First-principles data

AlSc2YN4 (No. 1)
functional: PBEsol
mean separation ⟨d⟩ between aluminum and its 6 closest neighbors: 2.218 angstrom

Sc4InAl3N8 (P2/m)
functional: PBEsol
mean separation ⟨d⟩ between aluminum and its 6 closest neighbors: 2.139 angstrom